compound, space group, theory, volume per atom [Å³ per atom]
LaZn₂Al, "Cmcm, No. 63", DFT-r2SCAN, 20.6